We ran r²SCAN+U on NiBaO2 (space group Cmcm, no. 63) (300 K) and found that its lattice thermal conductivity is 5.7 W/(m K), its isotopically pure lattice thermal conductivity is 5.9 W/(m K), its lattice thermal conductivity in 100 nm grains is 5.0 W/(m K), its lattice thermal diffusivity is 2.6 mm²/s, its isochoric heat capacity is 2.15 MJ/(m³ K) and its heat capacity weighted anharmonic linewidth percent of frequency is 2.2. When KIO2F2 (space group Pca21) is calculated with r2SCAN (remark: signs depend on the cell's orientation), the electrons' part of the Pockels coefficient (r33) is 3.35 pm/V, the electrons' part of the Pockels coefficient (r42) is 0.55 pm/V, the electrons' part of the Pockels coefficient (r13) is 0.06 pm/V, the electrons' part of the Pockels coefficient (r23) is 0.59 pm/V and the electrons' part of the Pockels coefficient (r51) is 0.06 pm/V.